Simulation summary

Within r2SCAN meta-GGA, L12 GaNi$_{3}$ is found to have a density of 9.22 g/cm³, an energy above competing phases of -24 meV/atom, a cohesive energy of 4.46 eV/atom and a states at Fermi level of 0.51 per eV per atom.
SnZnCu$_{2}$Te$_{3}$Se(20-1) (P1, triclinic) was studied in r2SCAN+rVV10, where its surface energy equals 0.53 J/m².
Y24Al7MoO48 (P1) was studied in r2SCAN meta-GGA, where its density equals 5.03 g/cm³, its energy above competing phases equals 47 meV/atom and its cohesive energy equals 6.99 eV/atom.
Within r2SCAN meta-GGA, Pt$_{4}$Ni$_{4}$Fe (I4/mmm, tetragonal) is found to have a largest atomic moment of 3.34 μB, a magnetisation of 0.81 T, a size of the spin polarisation at Fermi level of 48 % and a lead of parallel spins over the best other order of 40 meV per magnetic atom.
Pd$_{2}$Ni$_{3}$ (R-3m, rhombohedral) was studied in r2SCAN meta-GGA (remark: the magnetic order is undecided), where its largest atomic moment equals 1.02 μB, its magnetisation equals 0.00 T, its size of the spin polarisation at Fermi level equals 0.00 % and its lead of parallel spins over the best other order equals -2 meV per magnetic atom.
Within r2SCAN+rVV10, GeSiS4 (I-4) is found to have a volume of 22.4 Å³ per atom.
FeCu$_{4}$Se$_{4}$ (I-42m, tetragonal) was studied in r2SCAN meta-GGA, where its largest atomic moment equals 3.31 μB, its magnetisation equals 0.27 T, its size of the spin polarisation at Fermi level equals 100 % and its lead of parallel spins over the best other order equals 31 meV per magnetic atom.
Within r2SCAN+rVV10, Ti3PdZn2 (P4/mmm) (remark: the magnetic order is undecided) is found to have a largest atomic moment of 0.78 μB, a magnetisation of 0.00 T, a size of the spin polarisation at Fermi level of 0.00 % and a lead of parallel spins over the best other order of -4 meV per magnetic atom.